Simulation summary

[r2SCAN+rVV10] C6H17NO2P2 (P-1): E_hull = 69 meV atom⁻¹, cohesion energy = 4.09 eV atom⁻¹, mass per unit volume = 1.42 g/cm³
[r²SCAN] SrCu4Zn8 intermetallic (I4/mmm): spectral reflectance R(λ) at 450 nm = 62 %, spectral reflectance R(λ) at 550 nm = 68 %, spectral reflectance R(λ) at 633 nm = 72 %, spectral reflectance R(λ) at 650 nm = 74 %
[r²SCAN] BiMgPaO6 (P312): effective mass of holes in the a–b plane = 2.3 mₑ, mh* (∥ c) = 1.6 mₑ
[r²SCAN] LaNiPdSn2 (P4/nmm): average Bader charge of La = 1.59 e, average Bader charge of Ni = -0.52 e, average Bader charge of Pd = -1.04 e, average Bader charge of Sn = -0.01 e
[r2SCAN+U+rVV10] Na3In3CrBr8 (C2/m): b-axis electron effective mass = 2.1 mₑ, effective electron mass in the c direction = 2.1 mₑ, electron effective mass m* parallel to the reciprocal axis a* = 40 mₑ
[r2SCAN+U] cobalt indium fluoride CoInF5 (C2/c): average Bader charge of Co = 1.58 e, average Bader charge of In = 2.23 e, average Bader charge of F = -0.76 e
[r2SCAN+rVV10] C2H3AgN3O4Re (P-1): electron effective mass parallel to the layers = 23 mₑ, electron density-of-states effective mass = 12 mₑ, Nc at room temperature = 1e+21 cm^-3, energy separation to the next conduction band = 0.00 eV, hole effective mass = 6.4 mₑ, effective hole mass in the layer plane = 4.3 mₑ
[r²SCAN] Zr2ZnIn3 (Cmmm): average volume of zirconium atoms by Bader partitioning = 17.4 Å^3, average volume of zinc atoms by Bader partitioning = 18.7 Å^3, average volume of indium atoms by Bader partitioning = 23.8 Å^3
[r²SCAN] ZrPtAuIn (F-43m): distance between the nearest platinum and indium atoms = 2.90 Å, distance between the nearest zirconium and gold atoms = 2.90 Å
[r²SCAN] ScZrCoPt (F-43m): electronic density of states N(EF) with SO coupling = 0.51 per eV per atom, cohesion energy calculated with SO coupling = 5.59 eV atom⁻¹
[r²SCAN] ScFeOs (Imma): magnitude of the Sc spin magnetic moment with spin-orbit coupling = 0.34 Bohr magnetons, magnitude of the Fe spin magnetic moment with spin-orbit coupling = 2.73 Bohr magnetons, magnitude of the Os spin magnetic moment with spin-orbit coupling = 0.33 Bohr magnetons, net spin magnetic moment including spin–orbit interaction = 2.40 μB per formula unit
[r²SCAN] Eu2ZnSi2O7 (P-42_1m): E_f = -3.0 eV atom⁻¹